Calculated properties

| Crystal | Symmetry | Functional | Remark | Result |
|---|---|---|---|---|
| CdGePAs | Cc | PBEsol+D3(BJ) | doubtful: the gap is so narrow that the bands may be inverted | hole mass (harmonic mean over directions) 0.053 m_e |
| TlGeSbBr$_{6}$ | P312 | N12 | - | hole mass (harmonic mean over directions) 0.667 m_e |
| SnPbSb$_{2}$O$_{4}$Cl$_{2}$ | Amm2 | r2SCAN | - | hole mass (harmonic mean over directions) 1.049 m_e |
| LiCuAg$_{2}$Cl$_{4}$ | I$\bar{4}$2m | r2SCAN | doubtful | hole mass (harmonic mean over directions) 3.183 m_e |
| Ge4Bi2TaNbO12 | P1 | r2SCAN+rVV10 | - | hole mass (harmonic mean over directions) 0.772 m_e |
| K$_{2}$MoOF$_{5}$ | I4mm | r2SCAN | doubtful | hole mass (harmonic mean over directions) 7.315 m_e |
| KLiPdCl$_{6}$ | P312 | PBEsol | - | hole mass (harmonic mean over directions) 4.186 m_e; shear modulus (Hill average) 6.72 GPa; Young's modulus (Hill average) 17.57 GPa; elastic constant C11 28.44 GPa; elastic constant C12 11.53 GPa |
| MgSnZn$_{2}$O$_{4}$ | Cm | LDA | doubtful | hole mass (harmonic mean over directions) 2.204 m_e |
| Be$_{2}$Zn$_{3}$SSe$_{4}$ | Imm2 | PBEsol | - | hole mass (harmonic mean over directions) 0.365 m_e |
| PdTeO$_{3}$ | P2$_{1}$/m | r2SCAN+rVV10 | - | hole mass (harmonic mean over directions) 1.546 m_e |
| K$_{2}$TlVSe$_{4}$ | I$\bar{4}$2m | BEEF-vdW | - | hole mass (harmonic mean over directions) 1.002 m_e |
| Co$_{4}$P$_{4}$Te$_{3}$Se | Pc | HSEsol | - | hole mass (harmonic mean over directions) 0.388 m_e; energy of mixing from CoPSe and CoPTe in the Pbca structure 19.86 meV/atom |